Simulation summary

compound  space group  system  theory  remark  result
In$_3$RuY  Pm-3m  neutral In self-interstitial, 30-atom cell, chemical potentials of the pure elements  HSE06  doubtful: it includes the strain energy of another functional's geometry  defect formation energy 2.9 eV
AlGaBa  P-6m2  (11-20) surface plane, t$_{film}$ = 8.9 Å  PBEsol  doubtful  density of states within about 0.2 eV of the Fermi level 0.651 states/eV per atom
Tl$_2$HgF$_2$  I4/mmm  neutral antisite Hg on the Tl sublattice, 25-site supercell  optB88-vdW  -  theoretical widest gap near the Fermi level 0.664 eV; theoretical gap between filled and empty levels 0.000 eV
In$_2$Ba$_3$O$_5$Se  P4/mmm  Bi incorporated on the Se sublattice, site fraction 1/4  r2SCAN  doubtful  net spin moment of the cell 1 μB; largest spin moment on one atom 0.591 μB
Pd$_5$YSi  P4/mmm  Au incorporated on the Pd sublattice (12-fold site), site fraction 1/20  AM05  -  density of states within about 0.4 eV of the Fermi level 0.188 states/eV per atom
SrY2Al9  R-3m  neutral Y interstitial, 48-atom cell, from the pure elements  r2SCAN+SOC  -  defect formation energy 3.0 eV
CdNa$_2$STe  P3m1  -  M08-SO  -  theoretical widest gap near the Fermi level 3.730 eV; theoretical gap between filled and empty levels 3.730 eV
ZnCdMgSe$_3$  Imm2  Fe incorporated on the Zn sublattice, site fraction 1/5  r2SCAN  -  net spin moment of the cell 4 μB; largest spin moment on one atom 3.473 μB
PtCaSi  P2$_1$3  -  PBEsol  -  Poisson's ratio (Hill average) 0.406; longitudinal speed of sound in a polycrystal 4.048 km/s; transverse speed of sound in a polycrystal 1.612 km/s; elastic Debye temperature 197.2 K
RuCuAl4  I4/mmm  Ag substituting for Ru, 1 in 4  r2SCAN+rVV10  -  density of states within about 0.4 eV of the Fermi level 0.368 states/eV per atom
ZrSn4S2Se8  P3m1  Te substituting for Se (site 5 of 8), 1 in 24  r2SCAN50  -  theoretical widest gap near the Fermi level 2.955 eV; theoretical gap between filled and empty levels 2.955 eV
Al$_4$CoIr$_2$La  R-3m  neutral Al-site vacancy (4-fold site), 32-site supercell  r2SCAN  -  density of states within about 0.4 eV of the Fermi level 0.482 states/eV per atom
Fe$_2$Cs$_6$O$_5$  Cm  -  LDA  -  theoretical widest gap near the Fermi level 1.163 eV; theoretical gap between filled and empty levels 1.163 eV
Pb5S3Se2  Fmmm  As substituting for S (site 1 of 2), 1 in 9  r2SCAN  -  lattice constant a 6.062 Å; lattice constant b 6.041 Å; lattice constant c 30.32 Å; mean distance from the doped site to its 6 nearest neighbours 3.005 Å; change in volume per atom -0.246 %
Pt$_2$Co  P-62m  -  r2SCAN  -  density of states within about 0.2 eV of the Fermi level 0.747 states/eV per atom; spin polarisation near the Fermi level -67.43 %; largest spin moment on one atom 2.312 μB
Al$_5$Ta$_4$  I4/mmm  Pb incorporated on the Al sublattice (next to 8 Al and 4 Ta), site fraction 1/15  PET-MAD-S 1.6 (machine-learned potential)  -  substitution energy 2.4 eV